Simulation summary

According to r2SCAN, Al<sub>3</sub>Mn(001) surface (No. 136) has a surface energy of 1.6 J/m².

According to r2SCAN, the (20-21) surface of Nb2Co3Ga (P63/mmc) has a surface energy of 2.5 J/m².

According to r2SCAN, NbAs(001) surface (No. 109) has a surface energy of 2.1 J/m².

At the r2SCAN level, the (010) surface of ZrWO4 (P2/c) shows a surface energy of 1.3 J/m².

At the r2SCAN+rVV10 level, BaSiSe<sub>3</sub>(11-1) surface (No. 12) shows a surface energy of 0.3 J/m².

At the r2SCAN level, ordered ZnSe<sub>0.25</sub>S<sub>0.75</sub>(11-23) surface (No. 160) shows a surface energy of 0.7 J/m².

At the r2SCAN level, the (111) surface of Nb3B2 (P4/mbm) shows a surface energy of 3.2 J/m².

According to r2SCAN, SnNi<sub>2</sub>CaAs(105) surface (No. 107) (spin polarisation off) has a surface energy of 0.8 J/m².

At the r2SCAN level, zircon-type NbBO<sub>4</sub>(112) surface shows a surface energy of 1.0 J/m².

According to r2SCAN, MoHf<sub>2</sub>Si<sub>2</sub>(301) surface (No. 127) has a surface energy of 2.5 J/m².

At the r2SCAN level, RuV<sub>2</sub>B<sub>2</sub>(151) surface (No. 65) shows a surface energy of 3.5 J/m².

According to r2SCAN, PbLi<sub>2</sub>GeS<sub>4</sub>(101) surface (No. 121) has a surface energy of 0.3 J/m².

According to r2SCAN, ZnY<sub>4</sub>Se<sub>3</sub>(001) surface (No. 139) has a surface energy of 0.7 J/m².

At the r2SCAN level, Cu<sub>3</sub>AsTe<sub>4</sub>(102) surface (No. 121) shows a surface energy of 0.3 J/m².

According to PBEsol, FeNb<sub>4</sub>P(101) surface (No. 124) (spin polarisation off) has a surface energy of 2.5 J/m².

According to r2SCAN, Cs<sub>2</sub>S<sub>2</sub>(010) surface (No. 71) has a surface energy of 0.1 J/m².

At the r2SCAN+rVV10 level, the (110) surface of tetragonal TlInSe2 (I4/mcm) (remark: may be polar) shows a surface energy of 0.7 J/m².

At the r2SCAN level, Pd<sub>2</sub>Li<sub>6</sub>Si(10-11) surface (No. 166) shows a surface energy of 0.9 J/m².

According to r2SCAN, TiZr<sub>2</sub>C<sub>2</sub>(001) surface (No. 12) has a surface energy of 2.4 J/m².

At the r2SCAN+rVV10 level, InZnAgTe<sub>3</sub>(021) surface (No. 20) shows a surface energy of 0.5 J/m².

According to r2SCAN, CuAl2-type NiTa<sub>2</sub>(112) surface (spin polarisation off) has a surface energy of 2.9 J/m².

At the r2SCAN level, Sc<sub>4</sub>SiS<sub>2</sub>(011) surface (No. 36) shows a surface energy of 1.1 J/m².

According to r2SCAN, calcium ferrite-type Ti<sub>2</sub>NaO<sub>4</sub>(100) surface has a surface energy of 0.9 J/m².

According to r2SCAN, the (001) surface of KAg9Zn2 (I41/amd) has a surface energy of 0.8 J/m².

According to r2SCAN, In<sub>3</sub>Au<sub>5</sub>Rb<sub>2</sub>(011) surface (No. 12) has a surface energy of 0.4 J/m².

At the r2SCAN level, the (100) surface of Ga3AlN4 (Pmn21) shows a surface energy of 2.1 J/m².

According to r2SCAN, Ca<sub>5</sub>Si<sub>3</sub>F(112) surface (No. 140) has a surface energy of 0.8 J/m².

At the r2SCAN level, TiAl3-type Ga<sub>3</sub>Ta(101) surface shows a surface energy of 1.4 J/m².

According to r2SCAN, half-Heusler RhZrSb(210) surface (remark: may be polar) has a surface energy of 1.9 J/m².

At the r2SCAN+rVV10 level, Rb<sub>2</sub>Te<sub>2</sub>(110) surface (No. 55) shows a surface energy of 0.3 J/m².

According to r2SCAN, AlLiGeS<sub>4</sub>(211) surface (No. 82) (remark: may be polar) has a surface energy of 0.7 J/m².

At the r2SCAN+U level, CrFeMgO<sub>4</sub>(110) surface (No. 74) shows a surface energy of 1.5 J/m².